We ran HSE06, as a correction to r2SCAN on the (10-10) surface of wurtzite MgTe and found that its IP (HSE06, most stable facet) is 6.43 eV and its depth of the HSE06 conduction band minimum below the vacuum level is 3.12 eV.
When the (0001) surface of Ba6Na4Rb2Sr3Te12 in No. 164 is calculated with HSE06, as a correction to r2SCAN+rVV10, the IP (HSE06, most stable facet) is 1.74 eV and the depth of the HSE06 conduction band minimum below the vacuum level is -0.88 eV.
When the (001) surface of AsClGeS3 in No. 12 is calculated with HSE06, as a correction to r2SCAN+rVV10, the IP (HSE06, most stable facet) is 6.89 eV and the depth of the HSE06 conduction band minimum below the vacuum level is 3.98 eV.
We ran HSE06, as a correction to r2SCAN+rVV10 on the (101) surface of Cd2GeS4 in I-42m and found that its IP (HSE06, most stable facet) is 7.20 eV and its depth of the HSE06 conduction band minimum below the vacuum level is 3.99 eV.
We ran HSE06, as a correction to r2SCAN+rVV10 on the (001) surface of Cs7AsTe2 in P21/m and found that its IP (HSE06, most stable facet) is 1.49 eV and its depth of the HSE06 conduction band minimum below the vacuum level is 0.48 eV.
When the (0001) surface of Y2Sc2O4(OH)2Se in P63/mmc is calculated with HSE06, as a correction to r2SCAN+rVV10, the IP (HSE06, most stable facet) is 1.64 eV and the depth of the HSE06 conduction band minimum below the vacuum level is -0.98 eV.
We ran HSE06, as a correction to r2SCAN on the (01-12) surface of Li6LuN3 in No. 166 and found that its IP (HSE06, most stable facet) is 2.88 eV and its depth of the HSE06 conduction band minimum below the vacuum level is 1.37 eV.
We ran HSE06, as a correction to r2SCAN on the (001) surface of CsLaTh2O6 in P21/m and found that its IP (HSE06, most stable facet) is 2.75 eV and its depth of the HSE06 conduction band minimum below the vacuum level is -1.70 eV.
We ran HSE06, as a correction to r2SCAN+rVV10 on the (0001) surface of LaMoS14Ta3W3 in No. 176 and found that its IP (HSE06, most stable facet) is 3.43 eV and its depth of the HSE06 conduction band minimum below the vacuum level is 1.90 eV.
When the (10-12) surface of Rb2ScInO4 in P-3m1 is calculated with HSE06, as a correction to r2SCAN (remark: about 0.8 eV less on a face of like energy), the IP (HSE06, most stable facet) is 5.45 eV and the depth of the HSE06 conduction band minimum below the vacuum level is 1.21 eV.
When the (001) surface of Ba2MgO2F2 in I4/mmm is calculated with HSE06, with the vacuum from r2SCAN, the IP (HSE06, most stable facet) is 3.84 eV and the depth of the HSE06 conduction band minimum below the vacuum level is -1.04 eV.
When the (10-11) surface of BiDy3O8Rb4 in No. 194 is calculated with HSE06, as a correction to r2SCAN (remark: a learned potential puts a cut that couldn't be used 0.08 J/m² lower; 4f levels left out), the IP (HSE06, most stable facet) is 4.08 eV and the depth of the HSE06 conduction band minimum below the vacuum level is 0.27 eV.
We ran HSE06, as a correction to r2SCAN on the (001) surface of Ba4Sr3O2(O2)5 in C2/m (remark: the crystal distorts in a learned potential) and found that its IP (HSE06, most stable facet) is 2.12 eV and its depth of the HSE06 conduction band minimum below the vacuum level is -1.30 eV.
We ran HSE06, as a correction to r2SCAN+rVV10 on the (0001) surface of Al8Mg3S10Sc2Te8 in No. 164 and found that its IP (HSE06, most stable facet) is 7.69 eV and its depth of the HSE06 conduction band minimum below the vacuum level is 5.10 eV.
When the (100) surface of Ac2GaN3 in No. 14 is calculated with HSE06, as a correction to r2SCAN+rVV10 (remark: about 1.4 eV more on a face of like energy), the IP (HSE06, most stable facet) is 2.49 eV and the depth of the HSE06 conduction band minimum below the vacuum level is 0.01 eV.
We ran HSE06, as a correction to r2SCAN+rVV10 on the (100) surface of BaCu2O2 in I41/amd and found that its IP (HSE06, most stable facet) is 4.09 eV and its depth of the HSE06 conduction band minimum below the vacuum level is 1.49 eV.
We ran HSE06, as a correction to r2SCAN+rVV10 on the (001) surface of In2P2Se3S5 in P2 and found that its IP (HSE06, most stable facet) is 6.85 eV and its depth of the HSE06 conduction band minimum below the vacuum level is 4.10 eV.
When the (001) surface of ClHMgSe4Zn3 in No. 11 is calculated with HSE06, as a correction to r2SCAN+rVV10, the IP (HSE06, most stable facet) is 6.59 eV and the depth of the HSE06 conduction band minimum below the vacuum level is 3.57 eV.
When the (001) surface of Al2Cl12Ga2HgS16Zn15 in No. 81 is calculated with HSE06, as a correction to r2SCAN+rVV10, the IP (HSE06, most stable facet) is 7.69 eV and the depth of the HSE06 conduction band minimum below the vacuum level is 4.54 eV.
When the (001) surface of Cl2O5Sc2Sr3 in No. 139 is calculated with HSE06, with the vacuum from r2SCAN, the IP (HSE06, most stable facet) is 6.71 eV and the depth of the HSE06 conduction band minimum below the vacuum level is 0.93 eV.
When the (110) surface of Cs7SbTe2 in No. 36 is calculated with HSE06, as a correction to r2SCAN+rVV10, the IP (HSE06, most stable facet) is 1.74 eV and the depth of the HSE06 conduction band minimum below the vacuum level is 1.27 eV.
When the (0001) surface of Rb14Si4Te3F24 in R3 is calculated with HSE06, as a correction to r2SCAN, the IP (HSE06, most stable facet) is 3.73 eV and the depth of the HSE06 conduction band minimum below the vacuum level is 0.36 eV.
When the (010) surface of N4SiSnZn2 in No. 31 is calculated with HSE06, as a correction to r2SCAN+rVV10, the IP (HSE06, most stable facet) is 6.10 eV and the depth of the HSE06 conduction band minimum below the vacuum level is 3.51 eV.
We ran HSE06, as a correction to r2SCAN on the (001) surface of Cs2F6OY2 in No. 71 and found that its IP (HSE06, most stable facet) is 5.94 eV and its depth of the HSE06 conduction band minimum below the vacuum level is 0.13 eV.